First-principles data

r²SCAN+rVV10 gives the etch step (*O)SiF3 + CF2(g) → SiF3-CF2-*O (CF2 inserting into the Si-O back bond; once the site has reacted with 2 HF) on a-SiO2 with 4.1 F atoms/nm² (site Si initially bonded to F (1.56 Å), F (1.57 Å), F (1.57 Å) and O (1.60 Å), breaking the 1.60 Å bond, 1.45 nm² cell) (remark: not checked against measurements; one patch of a glass that a learned potential made; one site of one small amorphous model; the surface is metastable, as it has a lower form) an E_ads of the reactant (negative if bound) of -0.30 eV and a product energy relative to the separated reactants of -0.56 eV. rev-vdW-DF2//r²SCAN+rVV10 predicts that the etch step (*Si)(*SiH)2Si(NH2) + HCl(g) → (*Si)(*SiH)SiCl(NH2) + *SiH2 (HCl breaking the Si-Si chain bond) on H-terminated Si(110) (one H per surface Si atom) (supercell cross-section 1.25 nm²) (remark: not checked against measurements) has an E_ads of the reactant (negative if bound) of -0.42 eV, a product energy relative to the separated reactants of 0.77 eV and a reaction energy at the most favourable site found (product relative to separated reactants) of 0.50 eV. r²SCAN+rVV10 gives the reaction Ga-N-H* + SiH2Cl2 → Ga-N-SiH2Cl* + HCl (next cycle's ligand exchange; following N-H* + GaMe3 → N-GaMe2* + CH4 and then N-GaMe2* + NH3 → N-GaMe(NH2)* + CH4 and then N-GaMe(NH2)* + NH3 → N-Ga(NH2)2* + CH4; the grafted Ga is bonded to one N and one NH2 of the surface) on (0001)-oriented beta-Si3N4 with surface concentrations of 6.0 NH2/nm2 and 6.0 NH/nm2 (slab area 1.50 nm² per cell) (remark: not checked against measurements) an E_ads before reaction (negative = bound) of -1.42 eV, a reaction energy from separated reactants to separated products of -0.06 eV, an E(separated products) − E(separated reactants) at the best site found of -0.15 eV, a net energy change for adsorption plus surface reaction, starting from separated reactants and excluding product desorption of -1.21 eV and a ΔE_des (gaseous product) of 1.15 eV. RPBE//r²SCAN+rVV10 predicts that the etch step I2(g) → I (on its neighbour I) + I (on the site's own Ge), with the surface's Ge-I parted (the first reaction of I2 near the Ge-Ge back bond of (*Ge)GeI3; once the site has reacted with 2 HI) on Ge(111) with one H on each top Ge atom (1.25 nm^2 surface supercell) (remark: not checked against measurements) has a reactant adsorption energy before reaction (negative means binding) of 0.01 eV and a reaction energy relative to the separated reactants of 0.00 eV.